* wurtzite GaN with 37.5% Mg and 12.5% W on the cation sublattice, zero stress, one Ga₂₄Mg₁₈W₆N₄₈ special quasirandom structure (SQS): HSE06 (remark: not checked against measurements) static dielectric constant perpendicular to c at fixed strain 11.28, low-frequency dielectric constant for E ∥ c, clamped cell 14.90
* low-density a-InGaZnO₄ model with ρ = 4.75 g·cm⁻³, Ga atom (bonded to 4 O at 1.83 to 1.93 Å), no defects, quench #6: r²SCAN (remark: such values missed their lab check; a learned potential made the glass) C_Q (e²qQ/h) of ⁷¹Ga 23.1 MHz, EFG asymmetry parameter η 0.69
* excess Mo atom in non-crystalline Si₄O₅N₂, Fermi level in the centre of the gap: HSE06 on r²SCAN geometries (remark: not checked against measurements; a learned potential made the glass; no lower charge was tried) charge state with the lowest formation energy 0.00 e
* bixbyite In2O3 (Ia-3), Cd on In's site, on the 24d site with 6 O neighbours at a mean 2.19 Å, with the pure elements as reservoirs: r²SCAN with HSE06 band edges (remark: a lower state may be missing; not checked against measurements) midgap formation energy 3.15 eV, equilibrium charge state for a mid-gap Fermi level -1 e
* the transition state of the gas-phase ligand exchange GeCl4 + Zn(C2H5)2 → GeCl3CH2CH3 + Zn(C2H5)Cl, singlet path: ωB97X-D3(BJ) interatomic distance R(Ge-Cl) of the cleaving bond 2.18 angstrom, Mayer bond order for the Ge-Cl bond being cleaved 0.90, interatomic distance R(Zn-C) of the cleaving bond 2.05 angstrom, Mayer bond order for the Zn-C bond being cleaved 0.66, distance between the Ge and C atoms of the bond being made 2.51 angstrom, forming-bond Ge-C Mayer BO 0.38
* Ir(100) surface carrying 13.6 adsorbed hydrogen atoms per nm², with no termination before adsorption, surface area of 1.18 nm² per cell: RPBE//r²SCAN+rVV10 (remark: r2SCAN+rVV10 missed its lab check on level shifts) Φ 5.33 eV, work function change upon surface modification -0.07 eV
* Si₄O₅N₂/Si(001) interface, Si dangling bond (backed by three Si, a centre of the Pb family) with added OH near the interface, 0.9 Å deep in Si, measured from interface 1: HISS (remark: one site in one model; the site was built around H, so may be tight; a lower structure may be missing; not checked against measurements) passivation reaction energy (negative if exothermic) exchanging atoms with O2 molecules and H2 molecules (Fermi level at mid-gap of Si) -3.61 eV, reaction energy ΔE of defect + H₂O → passivated defect + 1/2 H₂ (Fermi level at Si midgap, negative when exothermic) -0.85 eV
* w-AlN, W dopant on an Al site (WAl), q = +3: r²SCAN (remark: such values missed their lab check, which had only other elements) average change in aluminum 2p binding energy from its perfect-crystal value for 3 atoms 3.1 Å from the defect center (initial-state approximation) 1.71 eV, mean Al 2p BE shift vs. defect-free bulk in the initial-state approximation (4 atoms 3.2 Å from the defect centre, lower-valued of 2 groups at this distance) 1.66 eV, aluminum 2p initial-state chemical shift in binding energy, referenced to the perfect lattice and averaged over the 3 atoms in the higher-valued of 2 distinct sets lying 3.2 Å from the centre of the defect 1.71 eV
* Be–Sr pair (neutral atoms, isolated), for the lowest-energy unrestricted determinant found: scalar-relativistic r²SCAN ⟨S²⟩ at 0.8 Å 2.02, ⟨S²⟩ at 0.9 Å 2.02, ⟨S²⟩ at 1 Å 2.03, ⟨S²⟩ at 1.1 Å 2.05, ⟨S²⟩ at 1.2 Å 2.07, ⟨S²⟩ at 1.3 Å 2.13
* the reaction cod* → cyclo[CH2CH2CHCHCH2CHCHCH]* + H* on Si-terminated PtSi(011) (axes b < a < c), cod: 1,5-cyclooctadiene: RPBE//rev-vdW-DF2 ETS − EIS, with the adsorbed reactant as initial state 1.78 eV, TS energy vs. gas-phase reactant 0.77 eV
* hydroxylated (1̄11) face of monoclinic-phase HfO₂ with singly coordinated OH at 2.3 nm⁻² and bridging OH at 2.3 nm⁻², band of the symmetric C-H stretch of CH3 bonded to C (one mode per cell) at the reacting site after the step O-H* + ZnEt2 → O-ZnEt* + C2H6, in-plane cell area of 1.3 nm²: PBEsol (remark: such values missed their lab check in r2SCAN+rVV10; the product may have lower forms) harmonic frequency ω 2914 1/cm
* amorphous multicomponent oxide with In, Ga and Zn cations in a mole ratio of 1:2:1, O vacancy (charge +1; the missing O was bonded to 3 Ga; nearest metals Ga at 1.8 Å, Ga at 1.8 Å, Ga at 2.4 Å, Ga at 3.3 Å and Zn at 3.4 Å): r²SCAN (remark: not checked against measurements; a learned potential made the glass; this form is never the stable one in HSE06) overall ESR hyperfine broadening from In, Ga and H nuclei (standard deviation σ) 51.1 mT, overall ESR hyperfine broadening from In, Ga and H nuclei (standard deviation σ, single dominant nucleus excluded) 19.8 mT, spin participation number divided by the number of atoms in the cell (N ≈ 170) 0.046
* the aqueous cleavage of the Si-N bond of Si(NH2)3-NHSiH3 (a cluster model of silicon nitride) by NH3, 3 further explicit waters, etchant at 1 mol/L, associative path: ωB97M-V/SMD//B3LYP-D4 (remark: this method missed its lab check) relative Gibbs energy of the pre-reactive complex (25 °C, separated reactants as zero) 21.4 kJ mol⁻¹, relative Gibbs energy of TS1 (Si-N formation, 25 °C, separated reactants taken as zero) 56.4 kJ mol⁻¹, Gibbs free energy of the first intermediate (adduct) relative to the separated reactants at 25 °C 55.6 kJ mol⁻¹, Gibbs free energy of the second intermediate (adduct) relative to the separated reactants at 25 °C 95.7 kJ mol⁻¹, Gibbs free energy of TS3 (Si-N bond cleavage and H transfer) relative to the separated reactants at 25 °C 109.7 kJ mol⁻¹, relative free energy of the product complex (PC) at 25 °C, with the sum of the isolated reactants set to zero 19.1 kJ mol⁻¹
* (2,4-dimethylpentadienyl)(ethylcyclopentadienyl)ruthenium adsorbed on Si0.5Ge0.5(100)-(2×1), with one H on each dimer atom, coverage 0.82 per nm², intact: r²SCAN+rVV10 (remark: one random arrangement of the alloy) adsorbate net charge from Bader analysis 0.00 e, ΔE_vac on adsorption -0.49 eV
* hexagonal Co (P6₃/mmc), freestanding (0001) thin film (t = 1.78 nm), thickness 9 ML, temperature 300 K, current direction [112̄0]: PBEsol (remark: not checked against measurements) G_ball/W 26.8 G₀/nm, Sharvin conductance per unit cross section GSh/A 1.16 ×10¹⁵ S/m², ballistic conductance per unit area relative to bulk 1.04, fraction of bulk conductivity at the same constant scattering time 1.07, ratio of majority-spin to total ballistic conductance 43 %
* a Ga dangling bond (backed by three As) near the interface of HfO2 on GaAs(110), 0.9 Å into the GaAs from interface 1, the upper (110) face of GaAs against HfO2: TASK (remark: one site in one model; the same calculation in HSE06 failed its lab check on Si and SiC) E(+1/0) − EV, with EV of GaAs 0.87 eV, E(0/-1) − EV, with EV of GaAs 1.14 eV
* titanium atom replacing molybdenum next to a missing selenium atom in a free-standing 2H-MoSe₂ monolayer: HSE06 thermodynamically stable charge state with the Fermi level at mid-gap -1 e, maximum stable charge state 0.00 e, lowest thermodynamically stable charge state -2 e
* gaseous Ru(PF3)2, name: bis(trifluorophosphine)ruthenium: ωB97M-V//ωB97X-D3(BJ) Ru 4d weight in the excess-electron MO of the relaxed anion 55 %, P 3p weight in the excess-electron MO of the relaxed anion 18 %, P 3s weight in the excess-electron MO of the relaxed anion 12 %, F 2p weight in the excess-electron MO of the relaxed anion 7 %, fraction of the excess-electron orbital not spanned by the occupied free-atom shells at the anion equilibrium geometry 8 %, RMS radius of the excess-electron orbital in the relaxed anion 1.9 angstrom
* an isolated pair of neutral Li and Sc atoms, lowest electronic state found, head-on collision, by centre-of-mass energy: scalar-relativistic CCSD(T) (remark: not checked against measurements) closest-approach distance at 1000 eV 0.2514 angstrom, closest-approach distance at 3000 eV 0.1353 angstrom
* tetragonal MoBe₁₂ (I4/mmm), r2SCAN lattice parameters and atomic positions: r²SCAN + Boltzmann transport with a constant mean free path (remark: not checked against measurements) [ρ(B) − ρ(0)]/ρ(0) (orbital, B ⊥ J, mean of three axes, Bλ = 100 T nm) 2.9 %, [ρ(B) − ρ(0)]/ρ(0) (orbital, B ⊥ J, mean of three axes, Bλ = 1000 T nm) 71 %, longitudinal Lorentz-force magnetoresistance Δρ/ρ0 (three-axis mean, B × mean free path = 100 T nm) 1.2 %, longitudinal Lorentz-force magnetoresistance Δρ/ρ0 (three-axis mean, B × mean free path = 1000 T nm) 17 %
* dissociation of adsorbed CH₃N into CH₂N* and H* on Al-terminated RuAl(100): harmonic transition-state theory on rev-vdW-DF2 (remark: this method missed its lab check on barriers) log10(k1/s⁻¹), forward step, T = 200 °C 8.1, log10(k1/s⁻¹), forward step, T = 300 °C 8.9, log10(k1/s⁻¹), forward step, T = 400 °C 9.5, log₁₀(k_−1/s⁻¹), reverse step, per site with θ = 1 for each reacting adsorbate, T = 300 °C 10.3
* hydrogenated amorphous silicon carbonitride (SiCN:H) with 39% H (modelled as Si36N22C28H54), one N2 molecule, at one cell's bottleneck, in a ring of 12 Si, 5 C and 7 N atoms, centred 1.42 Å from the nearest atom of the undisturbed glass, closest contact N to H 2.06 Å: r²SCAN+rVV10 (remark: the glass is a bond-switching model) jump distance 7.5 angstrom, net displacement of the most displaced host atom in the barrier-crossing event 0.2 angstrom, activation energy for that single hop out of the shallower well (coarser computational settings) 1.57 eV, hopping barrier for that one jump from its deeper minimum, using coarser settings 1.75 eV
* hydroxylated m-ZrO₂(1̄11), bridging OH coverage 4.5 nm⁻², reaction [C4H8O]H* + HfCl4 → [C4H8O]HfCl3* + HCl at a full inhibitor layer of butanal (bound by butanal + H* → C4H9O*; 3.0 per nm²), A = 1.33 nm² per cell: optB88-vdW//r²SCAN+rVV10 (remark: not checked against measurements; an unconfirmed saddle) apparent activation energy relative to the separated reactants -1.16 eV, ΔE‡ (from the adsorbed state) 0.24 eV
* gas-phase reaction Ge(NMe2)4 + H2S → Ge(NMe2)3(SH) + HNMe2: ωB97M-V//PBE0-D3(BJ) (remark: not checked against measurements) molar enthalpy of reaction, Δ_rH_m, at 298 K -30.4 kJ mol⁻¹, reaction Gibbs free energy at 298 K and 1 bar -44 kJ mol⁻¹, reaction Gibbs free energy at 500 K and 1 bar -54 kJ mol⁻¹, reaction Gibbs free energy at 700 K and 1 bar -64 kJ mol⁻¹